Crystal; Space group; System; Theory; avg. NN distance r_NN [Å]; Extent of the slab's atomic coordinates along the surface normal [Å]; Separation of the closest pair of atoms [Å]
Ir1 Mg3 Y3 Zn2; P6̄2m; (101̄0) surface, 18.5 Å thick layer; DFT-r2SCAN; 2.806; 17.30; 2.686